Q: What does r²SCAN give for ReTc3 [#194]?
A: The density is 13.91 g/cm³, the energy above competing phases is 4 meV/atom, the cohesive energy is 6.58 eV/atom and the states at Fermi level is 0.90 per eV per atom.

Task: estimate the r²SCAN result for rhombohedral Ba2BiTaO6.
Answer: density 8.01 g/cm³, energy above competing phases 10 meV/atom and cohesive energy 5.91 eV/atom

Task: estimate the r²SCAN+U result for Mg5V3O8 [#5].
Answer: density 4.35 g/cm³

Q: What does GGA-PBE give for HoAu4 [#87]?
A: The density is 16.34 g/cm³, the energy above competing phases is -16 meV/atom and the states at Fermi level is 0.31 per eV per atom.

Q: What does rev-vdW-DF2 give for Cs2AgAuBr6 [I4/mmm]?
A: The density is 5.22 g/cm³ and the energy above competing phases is -8 meV/atom.

Task: estimate the r²SCAN result for Zr5GaGe3 [#193].
Answer: density 7.22 g/cm³, cohesive energy 5.60 eV/atom and states at Fermi level 0.55 per eV per atom

Task: estimate the r²SCAN+U result for La2NiAlO6 [#12].
Answer: density 6.80 g/cm³ and energy above competing phases 40 meV/atom

Measurements on HfC (Fm-3m) find a density of 12.67 g/cm³ (rock salt, theoretical density) and a cohesive energy of 8.505 eV per atom (NaCl type).
Q: What does r²SCAN give for rock-salt HfC?
A: The density is 12.66 g/cm³, the cohesive energy is 8.07 eV/atom and the states at Fermi level is 0.115 per eV per atom.

Q: What does r²SCAN+D4 give for Hg3AsS4Cl [#186]?
A: The density is 6.35 g/cm³ and the energy above competing phases is 9 meV/atom.

Task: estimate the r²SCAN+rVV10 result for BeP2O6 [#43].
Answer: density 1.95 g/cm³, energy above competing phases 42 meV/atom and cohesive energy 5.62 eV/atom

Task: estimate the r²SCAN+U result for MnCrO(PO4) [#15].
Answer: density 4.04 g/cm³ and energy above competing phases 33 meV/atom

Q: What does r²SCAN+rVV10 give for MnSbF7 [C2/m]?
A: The density is 3.44 g/cm³, the energy above competing phases is 62 meV/atom and the cohesive energy is 3.99 eV/atom.

As measured, Na3Hg (α, Na3As type, P63/mmc) has a density of 3.56 g/cm³ (307 K, X-ray density from lattice parameters).
Task: estimate the r²SCAN result for Na3Hg [#225].
Answer: density 4.05 g/cm³, energy above competing phases 19 meV/atom, cohesive energy 1.05 eV/atom and states at Fermi level 0.42 per eV per atom

In experiments on TlI (Cmcm), the density is 7.09 g/cm³ (288 to 298 K) and the cohesive energy is 425 kJ/mol (heats of formation).
Q: What does GGA-PBE give for TlI [#88]?
A: The density is 6.26 g/cm³, the energy above competing phases is 58 meV/atom and the cohesive energy is 2.28 eV/atom.

Task: estimate the r²SCAN result for CeFe10Si2 [C2/m].
Answer: density 7.38 g/cm³, energy above competing phases 31 meV/atom, cohesive energy 4.78 eV/atom and states at Fermi level 0.67 per eV per atom

Task: estimate the r²SCAN result for SrNi5SnP2 [#63].
Answer: density 6.96 g/cm³, cohesive energy 4.50 eV/atom and states at Fermi level 0.482 per eV per atom